DFT results

Compound; System; Method; Remark; Result
reaction Co(acac)3(g) + Al(CH3CH(CH2)CH3)3(g) → CoAl(s) + 3 CH3C(CH2)CH3(g) + 3 CH3CCH(g) + 6 CO(g) + 6 H2(g); acac: acetylacetonate; optB88-vdW//rev-vdW-DF2; this method missed its lab check, putting depositions too far uphill; "electronic reaction energy 15.79 eV; reaction free energy with each gas at 1 bar (200 °C) 2.11 eV; reaction free energy with each gas at 1 bar (300 °C) -0.30 eV; reaction free energy with each gas at 1 bar (400 °C) -2.71 eV"
O interstitial in amorphous InGaZnO4; at a site where it rests at charge 0 as a peroxide ion, with O bonded to Ga at 1.94 Å, Ga at 2.32 Å, and O bonded to Ga at 1.89 Å, Zn at 2.27 Å, Zn at 2.36 Å; HSE06 (relaxed in HSE06); "a learned potential made the glass; not checked against measurements, and a related check on crystals missed; one site in one model"; "transition level below conduction band (0/-1) 0.61 eV; transition level below conduction band (-1/-2) 1.70 eV; transition level above valence band (0/-2) 1.49 eV; transition level above valence band (0/-1) 2.03 eV; transition level above valence band (-1/-2) 0.94 eV"
hydroxylated monoclinic HfO2(-111), with 2.3 terminal OH and 2.3 bridging OH per nm²; band of the Mo-C stretch of C bonded to Mo and O (one mode per cell) at the reacting site after the step Mo(CO)6 → Mo(CO)5* + CO, 1.3 nm² cell; rev-vdW-DF2; the product may have lower forms; mean length of the stretching bonds 1.978 Å
thermal ALD of CuAl2 on Al-terminated θ-CuAl2(001) from [CuI]3, then Al(CH3)3, then H2; doses: 10 Pa for 2 s then 100 Pa for 10 s then 100 Pa for 10 s, with 5 s purges; a mean-field microkinetic model on RPBE//rev-vdW-DF2 (worse than guessing on published processes); "this model missed its lab check; growth from the precursor alone may be false; saturation is unsure, as dense layers rebuild the surface; self-limited growth, off the film's composition"; "net Al growth per cycle (100 °C) 0.00 atoms/nm²; net Cu growth per cycle (100 °C) 0.51 atoms/nm²; net Al growth per cycle (200 °C) 0.00 atoms/nm²; net Cu growth per cycle (200 °C) 2.1 atoms/nm²"
amorphous In-Ga-Zn-O (In:Ga:Zn = 2:1:2); "O atom (bonded to 2 In and 2 Ga; 2.72 Å from the defect) at an O vacancy holding one H (charge -1; as H on metal; the missing O was bonded to 1 In, 1 Ga and 2 Zn; nearest metals Ga at 1.5 Å, In at 1.9 Å, Zn at 2.2 Å, In at 3.0 Å and In at 3.6 Å)"; DFT-r2SCAN; "not checked against measurements; a learned potential made the glass; metals trap two of the electrons, and in HSE06 such forms are almost never as stable as charge +1; without the cell's charged background, about 0.2 eV higher per unit of positive charge; with the core hole its sign may differ"; "initial-state O 1s binding-energy shift (relative to its element's mean in the defect-free film) 0.13 eV; initial-state O 1s binding-energy shift (relative to the same atom without the defect) 0.04 eV"
clean (111) surface of iridium; "surface Ir atom (bonded to 9 Ir, and to Cl of the adsorbate; level with the adsorbate-free surface's top heavy atom; one of 3 alike) beside reacted ClF3 (split into Cl (on Ir) and 3 × F (on Ir)), adsorbate coverage of 0.98 per nm²"; r2SCAN ΔSCF on r2SCAN+rVV10 geometries; "its lab check passed, but had no case like this; other products may be lower"; "core-level Ir 4f7/2 binding energy (from the Fermi level, calibrated to one measured line) 60.42 eV; core-level Ir 4f7/2 binding-energy shift (relative to the substrate's own line) -0.38 eV; initial-state part of the Ir 4f7/2 shift (relative to the substrate's own line) -0.39 eV; final-state (screening) part of the Ir 4f7/2 shift (relative to the substrate's own line) 0.01 eV"
SiO2 glass; reaction Si-O + HBr → Si-Br + H-O of one molecule with one Si-O bond, one bond selected for low E_product, r = 1.62 Å, θ(Si–O–Si) = 143°, nearest neighbors of attacked Si: 4 O, of leaving O: 2 Si; r2SCAN+rVV10; "not checked against measurements; a learned potential made the glass"; energy of the molecule beside the bond before it reacts (relative to the free gas and the empty glass) -0.34 eV
polar Pca2₁ HfO2 containing Sc on 6.25% of cation sites together with compensating O-site vacancies on 1.56% of O sites; one Hf30Sc2O63 quasi-random supercell as a single-domain (111) film, equibiaxial strain of +3%, Voigt axes set with 1 on the long axis and 3 on the polarization vector counted from the fluorite structure; DFT-r2SCAN; not checked against measurements; "elastic constant C11 95 GPa; elastic constant C22 332 GPa; elastic constant C33 340 GPa; elastic constant C23 71 GPa; elastic constant C13 -19 GPa; elastic constant C12 6 GPa"